When SnTi2O6 in C2 is calculated with HSE06, the theoretical widest gap near the Fermi level is 5.361 eV and the theoretical gap between filled and empty levels is 5.361 eV.